Computed values

With PBEsol, we obtain for half-Heusler YNiBi in F-43m, #216 a V/N of 21.7 Å³/atom.
With HSE03, we obtain for TaSiGe in P3112, #151 a density of states N(E) averaged over approximately E_F ± 0.2 eV of 0.303 states/eV per atom.
Calculations on InGa6As7 in R3 (on the lattice of InGa6P7) with r2SCAN yield a m_h* (harmonic average over directions) of 0.163 m_e.
Calculations on Zr3V2C3N2 in I4/mmm, #139 with PBEsol yield a density of states N(E) averaged over approximately E_F ± 0.2 eV of 0.490 states/eV per atom, a VRH shear modulus G of 172.1 GPa, an isotropic Young's modulus in the Voigt–Reuss–Hill (VRH) scheme of 423.1 GPa, an elastic constant C11 of 508.2 GPa, an elastic constant C12 of 191.3 GPa and an elastic constant C13 of 112.8 GPa.
With LDA, we obtain for CsVN2 in Fd-3m a calculated E_gap of 0.53 eV.
With PBEsol, we obtain for Ta5W3 in Im-3m, #229 a min. optical phonon freq. at Γ (imag. as negative) of 124.7 1/cm.
Calculations on LiH2I in P21/m, #11 (+1.5% biaxial strain in the (001) plane) with rev-vdW-DF2 yield a calculated minimum vertical band gap of 4.722 eV.
With N12, we obtain for KTlI2 in R-3m, #166 (at 8 GPa) a V/N of 32.4 Å³/atom.
Calculations on CdZn6Se7 in R3m, #160 with PBEsol yield a m_h* (harmonic average over directions) of 0.336 m_e, a VRH shear modulus G of 25.93 GPa, an isotropic Young's modulus in the Voigt–Reuss–Hill (VRH) scheme of 68.34 GPa, an elastic constant C11 of 102.4 GPa and an elastic constant C12 of 43.97 GPa.
Calculations on CaAg2Se2 in P-3m1, #164 with HSE06 yield a calculated minimum vertical band gap of 1.528 eV and a m_h* (harmonic average over directions) of 0.603 m_e.
With rSCAN, we obtain for InGaAl2Sb4 in R3m, #160 a V/N of 30.8 Å³/atom.
Calculations on MoNi8 in I4/mmm, #139 with PBEsol yield a cell length a of 7.434 Å, a cell parameter along the c axis of 3.523 Å, a ρ_calc of 9.647 g cm⁻³ and a mean nearest-neighbour (NN) spacing of 2.472 Å.
Calculations on Pd5Au in C2/m, #12 with HSE06 yield a formation energy of -0.05 eV/atom.
With LC-ωPBE, we obtain for Li2HPSe4 in P1, #1 a calculated E_gap of 7.70 eV.
With evGW@r2SCAN, we obtain for C14H14N4O6 in P-1 (at 3 GPa) a calculated E_gap of 5.14 eV.
Calculations on UCdO4 in R-3m (+3% biaxial strain in the (0001) plane) with HSE06+BSE (remark: doubtful) yield an electron–hole binding energy of the lowest direct excitonic state of 0.598 eV, a lowest bright exciton energy of 3.144 eV and a n(589 nm) with excitonic effects of 2.649.
With r2SCAN, we obtain for K2PdNiH6 in P-3m1 a B_0 of 30 GPa.
With r2SCAN, we obtain for La2RhPdB2N2 in P-4m2 an elastic constant C33 of 285.8 GPa, an elastic constant C44 of 68.89 GPa, a Poisson's ratio (Voigt–Reuss–Hill average) of 0.306, a polycrystalline longitudinal sound velocity of 5.756 km/s, a shear sound speed (polycrystalline) of 3.045 km/s and a θ_D from elastic constants of 418.2 K.
Calculations on Hf2Zr2NbS10 in P3m1, #156 (at 0.5 GPa) with rev-vdW-DF2 yield a density of states N(E) averaged over approximately E_F ± 0.4 eV of 0.214 states/eV per atom.
Calculations on NaMoGa2F6 in Fm-3m, #225 with HSE06 yield a calculated E_gap of 2.39 eV.
With r2SCAN, we obtain for Zr2MgN in Cmcm, #63 a B_0 of 107 GPa.
Calculations on FeCoNi2 in I4/mmm, #139 with PBEsol yield a formation energy of -0.06 eV/atom.
With optPBE-vdW, we obtain for BaPd2As2 in P4/mmm, #123 (at 3 GPa) a density of states N(E) averaged over approximately E_F ± 0.2 eV of 0.426 states/eV per atom and an enthalpy difference with respect to the I4/mmm structure of 6.30 meV atom⁻¹.
Calculations on Hf5MoIr4 in P4/mmm, #123 with PBEsol yield a B_0 of 212 GPa.